With PBE0@PBE, we obtain for SnPS$_{3}$ in R-3, no. 148 a calculated band gap of 2.7 eV. With PET-OMAD-S (machine-learned potential), we obtain for PtSeTe in P3m1, no. 156 (remark: doubtful: it includes the strain energy of another functional's geometry) a ΔH$_{f}$ of -0.4 eV per atom. With r2SCAN, we obtain for Si at the Al position (site 3 of 3) in Al$_{7}$GaAs$_{8}$ in P-4m2, no. 115 (substitution level 1/14) an a-axis length of 8.037 Å, a c-axis length of 5.639 Å, an average nearest-neighbor distance at the 4-coordinate dopant site of 2.404 Å and a volume change per atom of -0.448 %. With SevenNet-0 (machine-learned potential), we obtain for the (11-20) face of delafossite CuLaO$_{2}$ in R-3m, no. 166 (slab thickness = 5.7 Å) a surface energy per unit area of 0.7 J/m2. With revPBE+D3(BJ), we obtain for the (100) face of Al$_{3}$P$_{2}$As in Imm2, no. 44 (slab thickness = 7.8 Å) (remark: doubtful: it includes the strain energy of another functional's geometry) a surface energy per unit area of 1.3 J/m2. With LDA, we obtain for SnHf$_{2}$S$_{6}$ in C2/m, no. 12 an electron effective mass of 0.59 m₀. With PBE, we obtain for the (010) face of TiWSi$_{2}$ in P-6m2, no. 187 (slab thickness = 5.9 Å) a calculated band gap of 0.0 eV. Calculations on the (110) face of 3C-Ag (slab thickness = 8.5 Å) with PBE (remark: doubtful) yield a D(E) averaged from about 0.2 eV below to about 0.2 eV above E$_{F}$ of 0.321 states/eV per atom. Calculations on the (100) face of rutile SnO$_{2}$ (slab thickness = 11.9 Å) with r2SCAN (remark: doubtful: it includes the strain energy of another functional's geometry) yield a surface energy per unit area of 1.5 J/m2. Calculations on Cd2TeS in P-4m2 with Stillinger-Weber (force field) yield a highest phonon frequency at q = 0 for the cell used in the calculation of 362.5 cm-1 and a mixing energy relative to CdTe and CdS in the F-43m structure of 37.15 meV/atom. In the lab, Cs2O (R-3m) shows an electron affinity of 0.6 eV (approximate). With SCAN, we obtain for the (11-20) face of anti-CdCl2-type Cs$_{2}$O (slab thickness = 4.1 Å) a CBM depth below vacuum of 0.9 eV. With r2SCAN, we obtain for a 2D sheet of SnMgGe$_{4}$O$_{6}$ (remark: doubtful: the cell and its end members may not have kept one structure) an enthalpy of mixing from the two-dimensional end members MgSn$_{5}$O$_{6}$ and MgGe$_{5}$O$_{6}$ of the same structure type of -1.450 meV/atom. Calculations on MoNbN$_{2}$ in P-6m2, no. 187 with PET-OMAD-S (machine-learned potential) (remark: without LO-TO splitting) yield a maximum zone-center phonon frequency (no LO-TO splitting) of 617 cm-1. Calculations on AlInNSb in P3m1, no. 156 with PBEsol yield a D(E) averaged from about 0.4 eV below to about 0.4 eV above E$_{F}$ of 0.234 states/eV per atom. Calculations on MoTaSSe$_{3}$ in P3m1, no. 156 with PBE+D3(BJ) yield an a-axis length of 3.320 Å and a c-axis length of 12.50 Å. Calculations on a 2D sheet of ZrTe$_{2}$ in P-3m1, no. 164 (4-layer slab) with LDA (VWN) yield a D(E) averaged from about 0.2 eV below to about 0.2 eV above E$_{F}$ of 0.344 states/eV per atom.